DFT-PBE predicts that Sc2Ni3B6 (space group Cmmm) has a shear modulus of 136 GPa and a Young's modulus of 332 GPa. DFT-r2SCAN predicts that K2Ba4W2O11 (space group P1) has a shear modulus of 26 GPa and a Young's modulus of 67 GPa.